At the B2GP-PLYP-D3(BJ)//ωB97X-D3(BJ) level, gaseous PdCp2 (name: bis(cyclopentadienyl)palladium) (remark: a ground state's spin is unsure) shows an electronic energy of the singlet state with respect to the triplet state of -0.18 eV.